DFT results

[transition-state theory on r2SCAN+rVV10 (no better than guessing on published processes)] bare TiN(100) versus amorphous HfO2 with 6.7 OH per nm², initial uptake of MoO2Cl2 after the inhibitor acetylacetone (enol) (100 Pa; a full layer wherever it stays), precursor at 10 Pa (remark: this method missed its lab check on sticking probabilities; first steps on ideal surfaces, not a film's selectivity; one patch of a glass that a learned potential made; this approach missed its lab check on selectivity; uptake on HfO2 is rough): log10(rate on TiN(100) / rate on HfO₂) at 250 °C = -2.0